First-principles data

| Formula | System | Method | Remark | C_Q (e²qQ/h) of ¹⁷O [MHz] |
|---|---|---|---|---|
| amorphous In-Ga-Zn oxide (In:Ga:Zn = 2:1:3) | O atom (bonded to 3 In and 1 Zn; to 2 In, 1 Ga and 1 Zn without the defect; 3.37 Å from the defect) at interstitial H (charge +1; as a hydroxyl; nearest metals Zn at 2.4 Å, Zn at 2.4 Å, In at 2.7 Å, In at 2.8 Å and In at 2.8 Å) | HSE06 on r²SCAN geometries | such values missed their lab check; a learned potential made the glass | 1.61 |